DFT results

otherwise clean silicon(001)-2×1 with one phosphorus atom in the nearest like top site not bonded to the site, reaction SiH2* → SiH* + H* (decomposition of an adsorbed fragment; the group's H moves to a surface Si atom that is bonded to its site) bridging neighbouring atoms of two dimers in one row (Si and Si), 2.36 nm² surface cell
functional: r²SCAN+rVV10
remark: this method missed its lab check on barriers; a structure isn't fully relaxed
activation energy for the back reaction: 0.93 eV

amorphous In-Ga mixed oxide with a molar In-to-Ga ratio of 1:5, In atom (bonded to 6 O at 2.07 to 2.28 Å), non-defective cell, melt-quench realization 1
functional: HSE06 on r²SCAN geometries
remark: such values missed their lab check, which had only other elements; a learned potential made the glass
¹¹⁵In quadrupolar coupling constant C_Q: -223 MHz

amorphous In-Zn mixed oxide with a molar In-to-Zn ratio of 2:1, In atom (neighbours O at 2.14, 2.15, 2.15, 2.15, 2.19 and 2.23 Å; nearest metal Zn at 2.88 Å; 4.49 Å from the defect) at interstitial H (charge 0; as H on metal; nearest metals Zn at 1.7 Å, In at 2.1 Å, Zn at 3.0 Å, Zn at 3.3 Å and In at 3.4 Å)
functional: r²SCAN
remark: a learned potential made the glass; the structure isn't a minimum in HSE06; this method's Ga and In couplings were 30 to 70% too small in two measured radicals; the isotropic part lacks core polarization; this form is never the stable one in HSE06
isotropic hyperfine interaction with the indium-115 nucleus: -29.0 MHz
¹¹⁵In A-tensor principal value (smallest by absolute value): -26.5 MHz
¹¹⁵In hyperfine interaction along the principal axis of second-strongest coupling: -30.1 MHz
A_max(¹¹⁵In) (hyperfine principal value of largest magnitude): -30.5 MHz

Cu at the Σ9 (221)[1-10] symmetric tilt grain boundary in fcc Rh, substituting for Rh, 1.15 solute atoms per nm²
functional: r²SCAN
min. Cu-Rh interatomic distance, d_min: 2.61 Å
Cu solute Bader net charge: 0.24 e
additional expansion perpendicular to the boundary plane vs. the clean boundary: -0.01 Å